Computed values

| Formula | System | Theory | Remark | NQCC C_Q for ¹⁷O [MHz] |
|---|---|---|---|---|
| InGaZnO<sub>4</sub> (amorphous, quench rate = 270 K/ps) | O atom (bonded to 3 Ga and 1 Zn; 3.10 Å from the defect) at interstitial H (charge -1; as a hydroxyl; nearest metals Zn at 2.5 Å, Ga at 2.8 Å, In at 2.9 Å, Zn at 3.0 Å and Ga at 3.1 Å) | HSE06 on r2SCAN geometries | such values missed their lab check; a learned potential made the glass; metals trap two of the electrons, and in HSE06 such forms are almost never as stable as charge +1; includes a lasting rearrangement of the glass | 3.56 |